## adjacent S vacancies on opposite sides of the layer in free-standing monolayer 1T-ZrS2
rev-vdW-DF2 results
remark: a shallow level, mostly set by the cell's size; depends on the cell's size; the same atoms are lower as another defect; such values missed their lab check
(+/0) CTL above the VBM: 0.96 eV
(+/0) CTL below the CBM: 0.18 eV
ε(+1/0) vs. vacuum: -5.64 eV

## N vacancy close to the Si(001)/Si3N4 interface, 2.1 Å into the amorphous Si3N4 from interface 1, total charge +2, reaction: H in the N vacancy → the vacancy + H on a nearby anion
HISS + transition-state theory with a kT/h prefactor results
remark: one path at one site in one model; more than one step, with one saddle converged; not checked against measurements
log10 of the forward rate constant (s⁻¹) from the ZPE-corrected barrier at 125 °C: -12.1
log10 of the forward rate constant (s⁻¹) from the ZPE-corrected barrier at 400 °C: -1.7

## wurtzite ZnO containing 8.33 at.% calcium relative to total cations, (0001) thin film under -2% biaxial strain, one quasirandom Zn44Ca4O48 supercell
DFT (r2SCAN) results
remark: not checked against measurements
squared thickness-mode coupling factor k_t²: 6.2 %

## the reaction Rh(Me-amd)(CO)2(g) + 2 NH3(g) → Rh(s) + 4 HCN(g) + 2 CO(g) + 11/2 H2(g), Me-amd: N,N'-dimethylacetamidinate
ωB97M-V with measured sublimation enthalpies results
remark: this method missed its lab check
ΔHr at 298 K: 6.54 eV

## gas-phase ion-pair formation e⁻ + ZrCl(OEt) → Zr(OEt)⁺ + Cl⁻ + e⁻
PBE0-D3(BJ)//ωB97X-D3(BJ) results
remark: not checked against measurements; a ground state's spin is unsure
thermodynamic energy threshold E_thr at 0 K: 7.50 eV

## elementary step *MoOBr4 → *MoOBr3 + *Br on tetragonal-phase MoSi2(110) with mixed Mo/Si termination
RPBE//rev-vdW-DF2 results
remark: this method puts whole depositions too far uphill
reaction energy E_rxn, non-interacting separate adsorbates: -0.62 eV

## amorphous HfO2 with a surface OH density of 6.7 nm⁻², Si atom (bonded to O and 3 C) of intact adsorbed SiMe3(OEt), adsorbate coverage of 0.84 per nm²
r2SCAN+rVV10 results
remark: one small patch, and a learned potential made the glass
internuclear distance of the silicon-oxygen bond: 1.70 Å
length of the shortest silicon–carbon bond: 1.86 Å
longest Si–C bond length: 1.87 Å
vertical distance above the highest heavy atom of the adsorbate-free surface: 0.0 Å

## OH-terminated amorphous SiO2 (4.1 OH nm⁻²), reaction O-H* + SiMe2(nOct)(NMe2) → O-SiMe2(nOct)* + HNMe2 (SiMe2(nOct)(NMe2) = (dimethylamino)dimethyl(octyl)silane), A = 2.90 nm² per cell
ωB97M-V//r2SCAN+rVV10 results
remark: not checked against measurements; one patch of a glass that a learned potential made; the gaseous product is hardly bound there; the slab has a lower form
reaction energy before product desorption, relative to the separated reactants: -0.77 eV

## (Al, Ta) co-doped monoclinic HfO2 (P21/c) with 6.25% Al and 6.25% Ta on the cation sites, epitaxially strained to the (001) plane of the polar phase at 0% biaxial strain, in its own lowest-energy orientation, single Hf28Al2Ta2O64 SQS
r2SCAN+rVV10 results
crystallographic density: 9.931 g/cm³
effective infrared-active mode frequency: 340 1/cm

## interstitial F in amorphous In-Ga-Zn-O with an In:Ga:Zn atomic ratio of 4:1:1, charge: -1, species: fluoride, F neighbors: In 2.08 Å, In 2.15 Å, In 2.26 Å
DFT (r2SCAN) results
remark: a learned potential made the glass
highest harmonic vibrational frequency of the defect atoms (host fixed): 501 1/cm
Bader charge of that F: -0.79 e

## hcp Zr bicrystal boundary of symmetric tilt type, GB plane (11-22), tilt axis [1-100]
DFT (r2SCAN) results
remark: this method missed its lab check; a lower structure may exist
grain-boundary energy γGB: 0.196 J/m^2
excess volume per unit area: 0.06 Å

## the reaction CH3C(CH)OH* → CH3C(C)OH* + H* on Ir(211)
rev-vdW-DF2 results
remark: this method missed its lab check
forward activation barrier from the adsorbed reactant: 0.72 eV